| crystal | symmetry | system | functional | result |
|---|---|---|---|---|
| InBi (indium bismuthide) | No. 87 | (100) slab, thickness t = 12.0 Å | DFT-r2SCAN | density of states within about 0.2 eV of the Fermi level 0.546 states/eV per atom |
| Ag₄Al₃GaS₈ | No. 5 | - | DFT-r2SCAN | energy of mixing from AgGaS2 and AgAlS2 in the I-42d structure 0.697 meV/atom |
| TiCu3Al2 | P63/mmc | - | PET-OMAD-S (machine-learned potential) | formation energy -0.28 eV per atom |
| CaP2N4 | Cc | Sb substituting for P (site 2 of 2), 1 in 8 | DFT-HSE06 | calculated widest gap near the Fermi level 3.748 eV; calculated gap between filled and empty levels 3.748 eV |
| MnNiCu₂ | No. 119 | neutral vacancy on the Cu sublattice (site 2 of 2), 32-atom simulation cell | DFT-PBEsol | mean outward shift of the defect site's first shell of neighbours -0.028 Å; largest shift of a host atom 0.085 Å |
| YRhF₆ | No. 148 | neutral vacancy on the F sublattice, 32-atom simulation cell | PBEsol+DMFT | largest lasting moment of a d shell in the paramagnet 0.938 μB; largest instantaneous moment of a d shell 1.105 μB |
| MoOBrCl₃ | No. 1 | - | rev-vdW-DF2 | formation energy -1.22 eV per atom |
| A15 Ta₃Sn | - | - | BEEF-vdW | density of states within about 0.4 eV of the Fermi level 0.995 states/eV per atom |